First-principles data

compound  space group  system  method  result
Fe2AuAl  No. 139  197Au Mössbauer spectroscopy  DFT-r2SCAN  quadrupole splitting ΔEQ of Au -2.44 mm/s; Au-site Vzz -23.0 ×10²¹ V/m²; Au-site field-gradient asymmetry parameter 0.00
ErAu3Al7  No. 167  197Au Mössbauer spectroscopy  DFT-r2SCAN  quadrupole splitting ΔEQ of Au -0.71 mm/s; Au-site Vzz -6.00 ×10²¹ V/m²; Au-site field-gradient asymmetry parameter 0.84
PtAg6Au  No. 123  197Au Mössbauer spectroscopy  DFT-r2SCAN  quadrupole splitting ΔEQ of Au -0.10 mm/s; Au-site Vzz -0.93 ×10²¹ V/m²; Au-site field-gradient asymmetry parameter 0.00
MgGeIrO6  No. 163  193Ir Mössbauer spectroscopy  DFT-r2SCAN  quadrupole splitting ΔEQ of Ir 1.06 mm/s; Ir-site Vzz 6.84 ×10²¹ V/m²; Ir-site field-gradient asymmetry parameter 0.07